Relaxed structures from a DFT study of Al(CH3)2Cl adsorbed on Al/Sc-terminated Al3Sc(111) precovered with 4.3 N(CH3)2 per nm²

They can include metastable forms and reference structures, such as a clean host or a free molecule. Learned potentials proposed many of the starting structures, and made any amorphous part.

A slab (Al49C12ClH36N5Sc16), relaxed in rev-vdW-DF2 with the first 32 atoms held:
119
Lattice="11.5808 0 0 -5.7904 10.0292 0 0 0 27.5" pbc="T T F"
Sc 0 0 6
Al 2.895 0 6
Sc 5.79 0 6
Al 8.686 0 6
Al -1.448 2.507 6
Al 1.448 2.507 6
Al 4.343 2.507 6
Al 7.238 2.507 6
Sc -2.895 5.015 6
Al 0 5.015 6
Sc 2.895 5.015 6
Al 5.79 5.015 6
Al -4.343 7.522 6
Al -1.448 7.522 6
Al 1.448 7.522 6
Al 4.343 7.522 6
Al 1.448 0.836 8.364
Al 4.343 0.836 8.364
Al 7.238 0.836 8.364
Al 10.133 0.836 8.364
Sc 0 3.343 8.364
Al 2.895 3.343 8.364
Sc 5.79 3.343 8.364
Al 8.686 3.343 8.364
Al -1.448 5.85 8.364
Al 1.448 5.85 8.364
Al 4.343 5.85 8.364
Al 7.238 5.85 8.364
Sc -2.895 8.358 8.364
Al 0 8.358 8.364
Sc 2.895 8.358 8.364
Al 5.79 8.358 8.364
Al 0.033 1.721 10.741
Sc 8.747 1.728 10.683
Al 4.32 4.189 10.731
Al 7.277 4.194 10.741
Sc 0.074 6.74 10.698
Al -4.352 9.188 10.686
Al -1.399 9.201 10.73
Al 4.356 9.209 10.749
Sc 2.904 1.662 10.771
Al 5.783 1.675 10.806
Al -1.412 4.212 10.84
Al 1.486 4.21 10.781
Al -2.893 6.688 10.811
Al 2.945 6.712 10.79
Sc 5.807 6.687 10.778
Al 1.493 9.231 10.853
Al 7.178 2.5 12.918
Al -1.491 7.505 12.934
Al 8.785 0.082 13.004
Al 5.726 4.818 12.96
Al 0.043 5.053 12.988
Al -2.983 9.806 12.95
Sc 0.026 0.019 13.097
Al 1.379 2.545 13.106
Al 4.327 7.625 13.157
Al 4.262 2.462 13.329
Al 1.587 7.633 13.336
Al -1.342 2.557 13.399
Al 7.139 7.508 13.4
Sc -0.021 10.021 13.442
Sc 2.895 5.023 13.462
Sc 8.653 5 13.457
N 4.756 1.458 14.974
N 9.501 3.476 15.013
N 7.692 6.488 15.049
N 0.896 8.499 14.995
H 3.101 0.107 15.201
H 7.999 2 15.272
H 5.983 5.226 15.317
H -0.552 6.972 15.275
H 2.486 9.895 15.341
H 6.172 2.983 15.379
H -0.398 4.743 15.396
H -2.407 7.959 15.411
N 2.786 4.938 15.54
C 3.768 0.749 15.8
H 1.61 3.195 15.805
H 3.924 6.697 15.838
C 5.474 2.332 15.917
C 8.693 2.603 15.874
C -1.144 4.138 15.933
C 6.678 5.853 15.896
C -3.139 7.344 15.945
C 0.147 7.581 15.865
C 1.826 9.207 15.892
Cl 0.096 0.373 16.094
H 3.12 1.448 16.355
C 2.115 3.978 16.39
C 3.446 5.887 16.411
H 6.072 6.62 16.417
H 0.827 6.888 16.395
H 2.482 8.507 16.442
H 4.282 0.104 16.54
H 9.335 1.91 16.451
H 4.768 2.979 16.47
H -0.597 3.394 16.541
H -3.841 8.072 16.461
H 8.1 3.193 16.598
H -1.689 4.802 16.633
H -0.43 8.138 16.628
H 1.262 9.797 16.64
H 6.042 1.741 16.66
H 7.149 5.221 16.674
H -2.637 6.783 16.757
H 1.359 4.472 17.04
H 4.221 5.397 17.041
H 2.827 3.484 17.088
H 2.729 6.349 17.127
Al -5.065 9.297 17.854
H 4.33 7.913 17.996
H 2.485 0.993 18.63
H -2.594 9.4 18.599
C 5.181 8.124 18.657
C -3.511 9.962 18.836
H 5.612 7.164 18.981
H 4.787 8.618 19.563
H -3.688 9.85 19.918

A slab (Al49C12ClH36N5Sc16), relaxed in rev-vdW-DF2 with the first 32 atoms held:
119
Lattice="11.5808 0 0 -5.7904 10.0292 0 0 0 27.5" pbc="T T F"
Sc 0 0 6
Al 2.895 0 6
Sc 5.79 0 6
Al 8.686 0 6
Al -1.448 2.507 6
Al 1.448 2.507 6
Al 4.343 2.507 6
Al 7.238 2.507 6
Sc -2.895 5.015 6
Al 0 5.015 6
Sc 2.895 5.015 6
Al 5.79 5.015 6
Al -4.343 7.522 6
Al -1.448 7.522 6
Al 1.448 7.522 6
Al 4.343 7.522 6
Al 1.448 0.836 8.364
Al 4.343 0.836 8.364
Al 7.238 0.836 8.364
Al 10.133 0.836 8.364
Sc 0 3.343 8.364
Al 2.895 3.343 8.364
Sc 5.79 3.343 8.364
Al 8.686 3.343 8.364
Al -1.448 5.85 8.364
Al 1.448 5.85 8.364
Al 4.343 5.85 8.364
Al 7.238 5.85 8.364
Sc -2.895 8.358 8.364
Al 0 8.358 8.364
Sc 2.895 8.358 8.364
Al 5.79 8.358 8.364
Sc 2.895 1.704 10.681
Al 2.896 6.632 10.687
Sc -0.02 6.711 10.7
Sc 5.797 6.733 10.743
Al -4.308 9.178 10.749
Al 4.358 9.224 10.73
Al -0.002 1.681 10.762
Al 5.813 1.677 10.816
Sc 8.709 1.676 10.764
Al -1.486 4.197 10.843
Al 1.428 4.181 10.77
Al 4.399 4.167 10.802
Al 7.276 4.214 10.754
Al -2.893 6.647 10.751
Al -1.42 9.195 10.817
Al 1.479 9.217 10.84
Al 2.916 0 12.933
Al 1.54 7.403 12.927
Al 7.287 2.722 13.01
Al -0.073 5.011 13.011
Al 4.205 7.603 12.976
Al 1.45 2.5 13.107
Al 5.956 5.027 13.062
Sc 5.83 9.942 13.131
Al 4.382 2.461 13.232
Sc 2.954 4.973 13.23
Al 8.769 0.155 13.294
Al -1.545 7.407 13.375
Al -4.223 7.467 13.36
Sc 0.098 9.872 13.446
Al -1.245 2.531 13.594
Sc 8.698 4.888 14.744
N 6.154 8.283 14.759
N 1.868 9.917 14.92
H 1.116 0.267 14.988
N -0.86 8.41 14.964
H 5.793 0.98 15.229
H 5.348 6.357 15.228
H 0.782 7.077 15.33
H -2.469 9.761 15.323
N -1.57 3.213 15.428
H 2.766 8.047 15.426
C 6.837 0.846 15.644
H -0.911 5.247 15.614
C -5.138 9.46 15.571
H 7.224 1.877 15.652
H 0.38 4.091 15.727
C 5.627 7.298 15.721
Al 3.335 2.9 15.782
Cl 2.92 5.194 15.806
C -1.893 8.982 15.842
C 2.644 9.059 15.839
H 6.738 4.079 15.898
C -0.021 7.609 15.864
H 9.143 1.39 15.99
C -0.678 4.223 15.998
H 3.65 9.468 16.019
H 0.792 2.02 16.107
H 5.538 9.836 16.078
H 4.741 7.681 16.25
H -2.597 8.206 16.199
H -0.619 6.86 16.406
H -4.393 9.249 16.355
C 9.65 2.233 16.46
H 6.411 7.072 16.462
N 8.192 5.448 16.607
H 0.432 8.246 16.639
H 6.673 0.522 16.684
C 1.717 2.149 16.675
H -1.427 9.455 16.727
C 7.056 4.589 16.84
H 2.158 8.973 16.822
H -1.034 1.845 16.973
H 1.991 1.184 17.131
H 5.719 2.586 17.083
H -0.778 4.266 17.094
H 8.988 2.668 17.23
H 6.15 5.124 17.192
C 4.643 2.568 17.252
H 1.514 2.844 17.51
H 7.275 3.802 17.59
H 4.386 1.581 17.673
H -2.029 6.625 17.718
C -2.937 6.025 17.851
H 4.417 3.315 18.035
H -3.709 6.686 18.302
H -2.72 5.241 18.608

A slab (Al49C12ClH36N5Sc16), relaxed in rev-vdW-DF2 with the first 32 atoms held:
119
Lattice="11.5808 0 0 -5.7904 10.0292 0 0 0 27.5" pbc="T T F"
Sc 0 0 6
Al 2.895 0 6
Sc 5.79 0 6
Al 8.686 0 6
Al -1.448 2.507 6
Al 1.448 2.507 6
Al 4.343 2.507 6
Al 7.238 2.507 6
Sc -2.895 5.015 6
Al 0 5.015 6
Sc 2.895 5.015 6
Al 5.79 5.015 6
Al -4.343 7.522 6
Al -1.448 7.522 6
Al 1.448 7.522 6
Al 4.343 7.522 6
Al 1.448 0.836 8.364
Al 4.343 0.836 8.364
Al 7.238 0.836 8.364
Al 10.133 0.836 8.364
Sc 0 3.343 8.364
Al 2.895 3.343 8.364
Sc 5.79 3.343 8.364
Al 8.686 3.343 8.364
Al -1.448 5.85 8.364
Al 1.448 5.85 8.364
Al 4.343 5.85 8.364
Al 7.238 5.85 8.364
Sc -2.895 8.358 8.364
Al 0 8.358 8.364
Sc 2.895 8.358 8.364
Al 5.79 8.358 8.364
Al 0.036 1.728 10.739
Sc 8.746 1.728 10.684
Al 4.318 4.186 10.735
Al 7.276 4.192 10.745
Sc 0.074 6.738 10.695
Al -4.345 9.186 10.685
Al -1.398 9.204 10.732
Al 4.35 9.206 10.739
Sc 2.905 1.661 10.771
Al 5.781 1.673 10.807
Al -1.412 4.211 10.841
Al 1.492 4.208 10.785
Al -2.896 6.683 10.809
Al 2.945 6.71 10.79
Sc 5.806 6.686 10.782
Al 1.489 9.232 10.855
Al 7.168 2.491 12.924
Al -1.494 7.509 12.92
Al 8.787 0.079 13.003
Al 5.72 4.809 12.967
Al 0.051 5.052 12.981
Al -2.992 9.82 12.966
Sc 0.019 0.016 13.052
Al 1.387 2.532 13.137
Al 4.328 7.628 13.15
Al 1.586 7.635 13.32
Al -1.34 2.543 13.389
Al 4.247 2.453 13.372
Al 7.147 7.517 13.409
Sc 2.901 5.032 13.484
Sc 8.655 4.998 13.465
Sc -0.036 10.017 13.462
N 4.739 1.437 15.019
N 9.528 3.487 15
N 7.717 6.468 15.012
N 0.871 8.479 14.979
H 8.057 0.032 15.324
H 3.098 0.071 15.255
H 7.974 2.071 15.26
H 5.951 5.286 15.306
H -0.48 6.87 15.266
H 6.141 2.981 15.409
H -0.321 4.686 15.384
H -2.319 7.881 15.364
H 10.627 0.188 15.635
N 2.848 5.05 15.57
H 1.703 3.289 15.818
C 3.757 0.722 15.852
C 8.692 2.643 15.861
C -1.069 4.081 15.917
C 6.694 5.867 15.877
H 3.986 6.804 15.874
C -3.041 7.277 15.924
C 0.189 7.514 15.853
C 1.766 9.24 15.861
H -5.166 9.385 15.854
C 5.474 2.306 15.956
C 11.48 0.039 16.328
H 2.563 8.603 16.293
H 3.104 1.42 16.408
H 9.305 1.929 16.442
C 2.185 4.077 16.416
C 3.506 5.995 16.447
H 6.148 6.646 16.436
H 0.915 6.859 16.366
H 0.386 1.021 16.459
H 4.776 2.93 16.544
H -0.526 3.296 16.477
H -3.67 7.966 16.522
H 4.275 0.084 16.594
H 8.126 3.248 16.594
H 7.155 5.191 16.624
H -2.489 6.639 16.639
H -0.409 8.032 16.626
H 6.076 1.712 16.67
H -1.571 4.726 16.664
H 1.201 9.678 16.704
H 2.899 3.592 17.117
H 1.41 4.553 17.057
H 4.283 5.498 17.069
H 2.792 6.454 17.169
Al 5.036 9.379 18.039
H 6.742 7.591 18.792
Cl 9.227 0.437 18.938
H 5.081 6.984 18.926
C 5.716 7.872 19.073
H 5.698 8.104 20.148

A slab (Al49C12ClH36N5Sc16), relaxed in rev-vdW-DF2 with the first 32 atoms held:
119
Lattice="11.5808 0 0 -5.7904 10.0292 0 0 0 27.5" pbc="T T F"
Sc 0 0 6
Al 2.895 0 6
Sc 5.79 0 6
Al 8.686 0 6
Al -1.448 2.507 6
Al 1.448 2.507 6
Al 4.343 2.507 6
Al 7.238 2.507 6
Sc -2.895 5.015 6
Al 0 5.015 6
Sc 2.895 5.015 6
Al 5.79 5.015 6
Al -4.343 7.522 6
Al -1.448 7.522 6
Al 1.448 7.522 6
Al 4.343 7.522 6
Al 1.448 0.836 8.364
Al 4.343 0.836 8.364
Al 7.238 0.836 8.364
Al 10.133 0.836 8.364
Sc 0 3.343 8.364
Al 2.895 3.343 8.364
Sc 5.79 3.343 8.364
Al 8.686 3.343 8.364
Al -1.448 5.85 8.364
Al 1.448 5.85 8.364
Al 4.343 5.85 8.364
Al 7.238 5.85 8.364
Sc -2.895 8.358 8.364
Al 0 8.358 8.364
Sc 2.895 8.358 8.364
Al 5.79 8.358 8.364
Sc 2.954 1.702 10.749
Al 5.798 1.656 10.697
Sc 8.682 1.658 10.735
Al -1.488 4.19 10.714
Sc 5.822 6.691 10.686
Al 1.442 9.184 10.703
Al 4.383 9.206 10.75
Al -4.363 9.271 10.706
Al -0.009 1.659 10.769
Al 1.49 4.165 10.758
Al 7.237 4.206 10.783
Al -2.888 6.723 10.777
Sc 0.017 6.677 10.839
Al -1.464 9.204 10.765
Al 4.32 4.201 10.852
Al 2.916 6.726 10.917
Al 7.126 2.499 12.926
Al -0.034 4.756 12.94
Al -4.378 7.839 12.94
Al 1.298 2.351 12.98
Al 2.883 9.865 12.982
Sc 5.758 0.021 13.115
Al 5.806 5.023 13.148
Al 4.505 7.699 13.062
Al 2.792 0.078 13.227
Sc 8.631 5.094 13.241
Al -1.439 7.629 13.172
Al 10.104 2.411 13.31
Al 4.369 2.578 13.374
Al 1.388 7.56 13.431
Sc 2.855 5.04 13.482
Sc 0.115 0.158 14.84
N 6.927 5.243 14.766
N 3.479 3.402 15.001
H 8.458 3.734 15.019
N 2.018 6.559 15.048
H 6.747 0.716 15.076
N 10.283 1.846 15.223
Cl -1.836 6.281 15.176
H 6.008 7.076 15.198
H 4.492 5.253 15.297
H 2.212 1.743 15.396
H 0.477 5.138 15.371
H 3.431 8.098 15.357
Al -1.524 9.388 15.375
H 8.822 0.318 15.48
H 6.853 3.242 15.548
C 7.515 4.125 15.492
H 0.226 3.251 15.579
C 6.619 6.317 15.707
C 5.975 0.353 15.782
C 2.808 2.498 15.931
C 4.208 4.34 15.853
C 1.114 5.825 15.938
C 2.778 7.437 15.941
C 9.207 1.214 15.996
C -0.678 2.874 16.07
H 7.524 6.811 16.093
H 8.346 1.88 16.164
H -1.351 3.734 16.247
H 5.66 1.248 16.349
H 5.133 3.909 16.273
H 5.041 8.329 16.352
H 7.814 4.428 16.51
H 0.455 6.503 16.51
H 0.708 9.714 16.487
H 3.54 1.96 16.569
H 2.139 3.061 16.605
H 6.043 5.943 16.573
H 3.401 6.855 16.645
H 2.103 8.07 16.551
H 3.579 4.654 16.704
H 1.69 5.236 16.677
N -5.307 9.971 16.819
H 9.582 0.905 16.987
H -0.4 2.455 17.049
H -3.109 8.374 17.221
C -2.105 8.811 17.171
C 5.491 8.826 17.227
H -1.38 8.062 17.534
H 1.618 1.46 17.767
H 6.099 8.06 17.754
H 4.652 9.101 17.906
H -2.063 9.667 17.864
C 0.978 0.605 18.006
H 0.142 0.973 18.643
H -4.225 9.942 18.639

A slab (Al49C12ClH36N5Sc16), relaxed in rev-vdW-DF2 with the first 32 atoms held:
119
Lattice="11.5808 0 0 -5.7904 10.0292 0 0 0 27.5" pbc="T T F"
Sc 0 0 6
Al 2.895 0 6
Sc 5.79 0 6
Al 8.686 0 6
Al -1.448 2.507 6
Al 1.448 2.507 6
Al 4.343 2.507 6
Al 7.238 2.507 6
Sc -2.895 5.015 6
Al 0 5.015 6
Sc 2.895 5.015 6
Al 5.79 5.015 6
Al -4.343 7.522 6
Al -1.448 7.522 6
Al 1.448 7.522 6
Al 4.343 7.522 6
Al 1.448 0.836 8.364
Al 4.343 0.836 8.364
Al 7.238 0.836 8.364
Al 10.133 0.836 8.364
Sc 0 3.343 8.364
Al 2.895 3.343 8.364
Sc 5.79 3.343 8.364
Al 8.686 3.343 8.364
Al -1.448 5.85 8.364
Al 1.448 5.85 8.364
Al 4.343 5.85 8.364
Al 7.238 5.85 8.364
Sc -2.895 8.358 8.364
Al 0 8.358 8.364
Sc 2.895 8.358 8.364
Al 5.79 8.358 8.364
Al 0.035 1.729 10.739
Sc 8.746 1.728 10.683
Al 4.316 4.187 10.733
Al 7.277 4.192 10.744
Sc 0.075 6.739 10.698
Al -4.344 9.186 10.685
Al -1.399 9.202 10.734
Al 4.351 9.206 10.737
Sc 2.904 1.66 10.769
Al 5.781 1.673 10.807
Al -1.413 4.213 10.84
Al 1.49 4.208 10.786
Al -2.895 6.685 10.812
Al 2.944 6.71 10.791
Sc 5.806 6.686 10.781
Al 1.489 9.231 10.855
Al 7.169 2.491 12.921
Al -1.492 7.509 12.928
Al 8.786 0.08 13
Al 5.719 4.808 12.962
Al 0.046 5.05 12.986
Al -2.992 9.82 12.967
Sc 0.021 0.017 13.052
Al 1.388 2.533 13.137
Al 4.328 7.63 13.146
Al 1.59 7.639 13.339
Al -1.346 2.544 13.381
Al 4.248 2.456 13.356
Al 7.144 7.515 13.415
Sc 2.899 5.034 13.481
Sc 8.646 4.994 13.469
Sc -0.032 10.022 13.459
N 4.747 1.457 15.013
N 9.508 3.464 15.007
N 7.699 6.452 15.009
N 0.892 8.503 14.991
H 3.169 0.024 15.265
H 7.975 2.022 15.272
H 5.906 5.309 15.3
H -0.494 6.924 15.276
H 2.418 9.964 15.322
H 6.146 3.006 15.398
H -0.392 4.734 15.388
H -2.347 7.873 15.367
N 2.84 5.067 15.565
H -0.153 0.954 15.69
C 3.765 0.747 15.844
H 1.679 3.32 15.819
H -5.019 9.444 15.797
C 5.456 2.354 15.944
C 8.702 2.59 15.867
C -1.095 4.074 15.919
C 6.677 5.848 15.874
H 3.972 6.831 15.866
C -3.048 7.244 15.927
C 0.164 7.574 15.867
C 1.789 9.255 15.882
C 0.056 0.07 16.324
H 3.049 1.449 16.322
H 9.339 1.863 16.412
H -0.499 3.301 16.436
C 2.16 4.112 16.414
C 3.488 6.025 16.439
H 0.863 6.922 16.423
H 2.472 8.587 16.439
H 4.899 9.541 16.433
H 4.743 3.002 16.487
H 6.167 6.622 16.475
H 8.148 3.175 16.626
H 7.136 5.132 16.585
H -2.469 6.596 16.61
H -3.669 7.9 16.563
H -0.451 8.119 16.606
H 1.201 9.829 16.624
H 4.27 0.192 16.657
H 6.028 1.779 16.696
H -1.608 4.668 16.7
H 1.38 4.604 17.037
H 2.861 3.631 17.134
H 4.257 5.539 17.078
H 2.763 6.489 17.145
Al 0.731 0.648 18.066
H -0.951 2.437 18.843
H 0.706 3.06 18.914
Cl -3.553 9.484 18.989
C 0.084 2.168 19.102
H 0.135 1.962 20.181

A slab (Al49C12ClH36N5Sc16), relaxed in rev-vdW-DF2 with the first 32 atoms held:
119
Lattice="11.5808 0 0 -5.7904 10.0292 0 0 0 27.5" pbc="T T F"
Sc 0 0 6
Al 2.895 0 6
Sc 5.79 0 6
Al 8.686 0 6
Al -1.448 2.507 6
Al 1.448 2.507 6
Al 4.343 2.507 6
Al 7.238 2.507 6
Sc -2.895 5.015 6
Al 0 5.015 6
Sc 2.895 5.015 6
Al 5.79 5.015 6
Al -4.343 7.522 6
Al -1.448 7.522 6
Al 1.448 7.522 6
Al 4.343 7.522 6
Al 1.448 0.836 8.364
Al 4.343 0.836 8.364
Al 7.238 0.836 8.364
Al 10.133 0.836 8.364
Sc 0 3.343 8.364
Al 2.895 3.343 8.364
Sc 5.79 3.343 8.364
Al 8.686 3.343 8.364
Al -1.448 5.85 8.364
Al 1.448 5.85 8.364
Al 4.343 5.85 8.364
Al 7.238 5.85 8.364
Sc -2.895 8.358 8.364
Al 0 8.358 8.364
Sc 2.895 8.358 8.364
Al 5.79 8.358 8.364
Al 0.014 1.655 10.675
Sc 8.723 1.723 10.71
Al 1.475 4.219 10.719
Al 7.232 4.206 10.741
Al -2.887 6.687 10.741
Sc 0.03 6.735 10.716
Al 2.942 6.698 10.743
Al -4.325 9.185 10.723
Al 4.361 9.196 10.744
Al 5.785 1.615 10.753
Al -1.378 4.167 10.816
Al 4.387 4.17 10.771
Sc 5.813 6.706 10.759
Al -1.437 9.204 10.801
Al 1.464 9.206 10.848
Sc 2.915 1.696 10.863
Al 7.06 2.479 12.909
Al 8.756 0.003 12.963
Al 1.204 2.58 12.963
Al 0.083 5.108 13.003
Al -1.666 7.418 13.04
Al -3.024 9.826 13.039
Al 5.822 4.936 13.107
Sc 5.776 10.006 13.146
Sc 2.913 4.939 13.163
Sc 8.684 4.886 13.205
Al 4.323 7.543 13.158
Al -1.416 2.483 13.323
Al 1.593 7.525 13.326
Sc -0.044 9.953 13.517
Al 4.304 2.476 13.745
Al 7.158 7.456 13.922
N 3.048 3.522 14.938
N 9.489 3.5 14.913
N 0.929 8.405 14.979
H 3.752 5.557 15.131
N 5.046 1.294 15.194
H 7.862 2.152 15.16
H -1.543 9.344 15.19
H 8.065 0.014 15.28
H 1.965 1.712 15.268
H -0.414 6.804 15.319
H -0.315 4.615 15.355
C 3.31 4.72 15.732
Cl 11.357 0.176 15.794
C 2.211 2.656 15.777
C 8.636 2.654 15.76
H 5.994 3.094 15.788
C 1.899 9.147 15.802
C 4.352 0.196 15.861
C -1.116 4.059 15.866
H 7.35 5.1 15.859
H -2.389 6.628 15.898
C 0.31 7.418 15.872
H 1.263 3.153 16.03
H 5.678 5.687 15.991
N 7.153 7.215 16.037
H 2.781 8.54 16.066
H 3.326 0.436 16.188
C 5.574 2.182 16.236
H 2.375 5.094 16.188
H 9.228 1.875 16.278
H 1.069 6.744 16.316
C 6.698 5.843 16.352
H -2.65 8.307 16.431
H -0.651 3.254 16.465
H 8.131 3.258 16.535
H 4.034 4.546 16.549
C -3.027 7.287 16.509
H -1.616 4.744 16.576
H 2.716 2.411 16.73
H -0.218 7.905 16.713
H 1.422 9.486 16.741
H -0.866 9.894 16.746
H 6.363 1.685 16.829
H 4.779 2.481 16.943
H 3.872 7.037 17.072
Al 6.103 8.464 17.152
H 6.723 5.652 17.444
H -2.947 6.974 17.567
C 4.47 7.576 17.822
H -3.502 9.875 18.179
H 3.801 8.312 18.298
H 4.74 6.846 18.605
C -4.368 9.306 18.555
H -4.995 10.02 19.118
H -3.984 8.579 19.29

A slab (Al49C12ClH36N5Sc16), relaxed in rev-vdW-DF2 with the first 32 atoms held:
119
Lattice="11.5808 0 0 -5.7904 10.0292 0 0 0 30" pbc="T T F"
Sc 0 0 6
Al 2.895 0 6
Sc 5.79 0 6
Al 8.686 0 6
Al -1.448 2.507 6
Al 1.448 2.507 6
Al 4.343 2.507 6
Al 7.238 2.507 6
Sc -2.895 5.015 6
Al 0 5.015 6
Sc 2.895 5.015 6
Al 5.79 5.015 6
Al -4.343 7.522 6
Al -1.448 7.522 6
Al 1.448 7.522 6
Al 4.343 7.522 6
Al 1.448 0.836 8.364
Al 4.343 0.836 8.364
Al 7.238 0.836 8.364
Al 10.133 0.836 8.364
Sc 0 3.343 8.364
Al 2.895 3.343 8.364
Sc 5.79 3.343 8.364
Al 8.686 3.343 8.364
Al -1.448 5.85 8.364
Al 1.448 5.85 8.364
Al 4.343 5.85 8.364
Al 7.238 5.85 8.364
Sc -2.895 8.358 8.364
Al 0 8.358 8.364
Sc 2.895 8.358 8.364
Al 5.79 8.358 8.364
Al 0.032 1.733 10.732
Sc 8.739 1.722 10.691
Al 4.318 4.189 10.74
Sc 0.071 6.734 10.701
Al -4.337 9.183 10.679
Al -1.398 9.203 10.735
Al 4.344 9.202 10.732
Sc 2.906 1.663 10.775
Al 5.782 1.678 10.81
Al -1.416 4.21 10.84
Al 1.49 4.208 10.786
Al 7.278 4.193 10.753
Al -2.895 6.68 10.809
Al 2.944 6.707 10.786
Sc 5.807 6.688 10.788
Al 1.488 9.228 10.855
Al 7.172 2.496 12.936
Al -1.504 7.506 12.929
Sc 0.021 0.016 13.001
Al 8.793 0.078 13.015
Al 5.72 4.815 12.975
Al 0.043 5.043 12.988
Al -2.996 9.822 12.975
Al 1.39 2.52 13.146
Al 4.325 7.638 13.158
Al 1.583 7.636 13.323
Al -1.33 2.537 13.423
Al 4.255 2.457 13.371
Al 7.131 7.526 13.445
Sc -0.028 10.024 13.446
Sc 2.899 5.03 13.473
Sc 8.65 4.999 13.496
N 4.756 1.45 15.018
N 9.525 3.473 15.036
N 7.708 6.477 15.042
N 0.858 8.483 14.976
H 8.07 0.011 15.321
H 3.095 0.106 15.258
H 8.005 2.024 15.313
H 5.952 5.277 15.326
H -0.522 6.895 15.264
H 6.182 2.974 15.408
H -0.361 4.727 15.4
H -2.362 7.925 15.398
N 2.851 5.049 15.552
H 1.717 3.277 15.815
C 0.163 7.527 15.847
C 3.773 0.738 15.853
C 8.744 2.581 15.902
C -1.083 4.098 15.943
C 6.697 5.848 15.904
H 3.966 6.826 15.856
C 1.752 9.242 15.865
C 5.489 2.323 15.952
C -3.095 7.33 15.954
H 2.524 8.608 16.335
H 3.138 1.436 16.429
H 9.4 1.847 16.413
C 2.19 4.078 16.403
C 3.478 6.021 16.426
H 0.879 6.859 16.359
H 4.792 2.972 16.514
H -0.506 3.33 16.493
H 6.151 6.611 16.488
H -3.761 8.032 16.499
H 4.291 0.08 16.579
H 7.173 5.156 16.626
H -0.428 8.055 16.62
H 6.065 1.73 16.688
H 8.206 3.149 16.684
H -1.597 4.728 16.695
H -2.558 6.725 16.709
H 1.165 9.718 16.675
H 1.409 4.554 17.034
H 2.906 3.608 17.113
H 4.241 5.545 17.08
H 2.746 6.487 17.117
H -0.251 7.039 18.922
H 1.14 5.97 19.194
Cl 3.508 8.552 19.388
C 0.519 6.75 19.657
Al 1.551 8.316 20.195
H -0.015 6.311 20.515
H 6.66 0.659 20.861
C 0.946 9.728 21.395
H -0.035 9.511 21.841
H 1.668 9.883 22.212

A slab (Al48C10H30N5Sc16), relaxed in rev-vdW-DF2 with the first 32 atoms held:
109
Lattice="11.5808 0 0 -5.7904 10.0292 0 0 0 27.5" pbc="T T F"
Sc 0 0 6
Al 2.895 0 6
Sc 5.79 0 6
Al 8.686 0 6
Al -1.448 2.507 6
Al 1.448 2.507 6
Al 4.343 2.507 6
Al 7.238 2.507 6
Sc -2.895 5.015 6
Al 0 5.015 6
Sc 2.895 5.015 6
Al 5.79 5.015 6
Al -4.343 7.522 6
Al -1.448 7.522 6
Al 1.448 7.522 6
Al 4.343 7.522 6
Al 1.448 0.836 8.364
Al 4.343 0.836 8.364
Al 7.238 0.836 8.364
Al 10.133 0.836 8.364
Sc 0 3.343 8.364
Al 2.895 3.343 8.364
Sc 5.79 3.343 8.364
Al 8.686 3.343 8.364
Al -1.448 5.85 8.364
Al 1.448 5.85 8.364
Al 4.343 5.85 8.364
Al 7.238 5.85 8.364
Sc -2.895 8.358 8.364
Al 0 8.358 8.364
Sc 2.895 8.358 8.364
Al 5.79 8.358 8.364
Al 0.018 1.677 10.665
Sc 8.741 1.711 10.709
Al 1.456 4.214 10.731
Al 4.344 4.177 10.705
Sc 0.059 6.735 10.688
Al -4.307 9.191 10.702
Al 4.336 9.187 10.727
Sc 2.92 1.702 10.846
Al 5.806 1.65 10.792
Al 7.275 4.185 10.756
Al -2.891 6.685 10.81
Al 2.939 6.699 10.751
Sc 5.818 6.694 10.782
Al -1.404 9.22 10.783
Al -1.416 4.196 10.866
Al 1.481 9.215 10.861
Al 5.706 4.793 12.938
Al -1.511 7.489 12.947
Al 8.778 0.018 13.023
Al 1.209 2.546 12.987
Al 7.129 2.458 12.963
Al 0.042 5.092 13.023
Sc 5.79 10.026 12.987
Al -2.99 9.881 13.052
Sc 2.889 4.921 13.171
Al 4.321 7.569 13.153
Al -1.408 2.498 13.434
Al 1.581 7.514 13.354
Al 7.159 7.53 13.442
Sc 8.624 4.981 13.495
Sc 0.002 9.966 13.572
Al 4.3 2.463 13.81
N 3.063 3.537 14.999
N 9.498 3.46 15.046
H 3.788 5.575 15.092
N 7.634 6.433 15.058
N 0.978 8.367 15.058
N 5.033 1.27 15.262
H 7.955 2.028 15.314
H 5.934 5.178 15.263
H -0.458 6.828 15.319
H -1.652 9.374 15.254
H 1.92 1.779 15.392
H -0.366 4.671 15.424
H 2.547 9.78 15.413
H -2.302 7.68 15.487
C 3.372 4.758 15.74
H 6.067 3.026 15.832
C 4.325 0.188 15.946
C 8.689 2.592 15.907
C 2.211 2.725 15.876
C 6.544 5.872 15.86
C 0.285 7.387 15.904
C 1.986 8.987 15.93
C -1.143 4.112 15.966
C -3.155 7.232 16.002
H 1.289 3.267 16.133
H 2.462 5.157 16.223
H 3.336 0.467 16.349
C 5.595 2.148 16.291
H 0.998 6.656 16.335
H 5.87 6.66 16.259
H 2.733 8.249 16.293
H 9.326 1.859 16.446
H 4.139 4.613 16.524
H -3.761 8.046 16.452
H -0.64 3.365 16.611
H -1.674 4.813 16.637
H 8.147 3.184 16.667
H 6.949 5.306 16.723
H 2.729 2.484 16.824
H -2.77 6.606 16.829
H -0.231 7.871 16.754
H 1.499 9.436 16.818
H -0.853 9.835 16.782
H 6.355 1.622 16.899
H 4.812 2.501 16.988
